r2SCAN+rVV10 predicts that hexagonal Al2Cr2Se5 in No. 194 (remark: the magnetic order is undecided) has a magnetic moment of 0.89 μB/atom.
r2SCAN+U+rVV10 predicts that Cu13O7 in C2/m has a density of 5.98 g/cm³ and an energy above competing phases of 47 meV/atom.
r2SCAN+rVV10 gives cubic Pb3SnTe4 in No. 221 a density of 7.72 g/cm³, an energy above competing phases of 5 meV/atom and a cohesive energy of 3.28 eV/atom.
DFT (r2SCAN) predicts that the tetragonal Zr2Si(112) surface in No. 140 has a work function of 3.29 eV.
hybrid DFT (HSE06) predicts that tetragonal Cs2MgCl4 in No. 139 has a theoretical band gap of 6.36 eV.
DFT (r2SCAN) predicts that monoclinic (NH4)3MgZn4In2F15 in No. 5 has a magnetic moment of 0.00 μB/atom.
DFT (r2SCAN) gives the hexagonal MgTa5N6(10-11) surface in No. 194 a surface energy of 2.71 J/m2.
r2SCAN+rVV10 predicts that the trigonal Nb(SeO3)F3(11-20) surface in No. 143 has a surface energy of 0.57 J/m2.
DFT (r2SCAN) predicts that triclinic GdHf3Ti8O23Cl in No. 1 (remark: the magnetic order is undecided) has a largest atomic moment of 6.79 μB and a magnetisation of 0.19 T.
r2SCAN+rVV10 predicts that the cubic Rb5Ga12Ge14As8(110) surface in No. 216 has a surface energy of 0.76 J/m2.
DFT (r2SCAN) gives monoclinic Ta3Ag in No. 12 a density of 15.13 g/cm³, a cohesive energy of 6.61 eV/atom and a states at Fermi level of 0.938 per eV per atom.
a calculation of effective masses (r2SCAN on HSE06's structure, without spin-orbit coupling) predicts that Ga3AlN4 in Cmc21 has a distance from the holes' edge to the other spin's of 0.00 eV.
DFT (r2SCAN) predicts that monoclinic MgMnCr5Te8 in No. 12 has a largest atomic moment of 4.39 μB, a magnetisation of 0.71 T, a size of the spin polarisation at Fermi level of 100 % and a lead of parallel spins over the best other order of 8 meV per magnetic atom.
DFT (r2SCAN) gives monoclinic PaV31C31H in No. 12 a bulk modulus of 288 GPa.
DFT (r2SCAN) gives tetragonal MgZr in No. 129 a shear modulus of 35 GPa and a Young's modulus of 88 GPa.
DFT (r2SCAN) gives tetragonal Zn8Ge3SiO16 in No. 81 a density of 5.13 g/cm³, an energy above competing phases of 18 meV/atom and a cohesive energy of 4.49 eV/atom.
RPBE predicts that the (001) surface of CuAs2O6 in C2/m (slab: large) (remark: relaxed again to a volume 10% larger than its try's) has an adsorption energy of OOH by RPBE of 4.05 eV.
hybrid DFT (HSE06) predicts that Na4AgCl6 in Cc has a theoretical band gap of 1.53 eV.
r2SCANh gives Li4Mg2GeSi3Te4Se8 in P1 a formation energy of -0.85 eV/atom.
DFT (r2SCAN) gives orthorhombic Pd17Se2 in No. 38 a bulk modulus of 143 GPa.
DFT (r2SCAN) gives monoclinic Co3NiIr2 in No. 6 a largest atomic moment of 2.07 μB, a magnetisation of 1.28 T, a size of the spin polarisation at Fermi level of 25 % and a lead of parallel spins over the best other order of 100 meV per magnetic atom.
r2SCAN+U gives tetragonal MnAs2O4 in No. 135 a theoretical band gap of 2.33 eV.
r2SCAN+rVV10 gives the triclinic PbBiGaHf2Ti3O16(22-1) surface in No. 2 a semilocal ionisation energy of 7.66 eV and a semilocal electron affinity of 5.54 eV.
DFT-PBEsol predicts that the (211) surface of YPt4Zn in F-43m has a surface energy of 1.68 J/m2.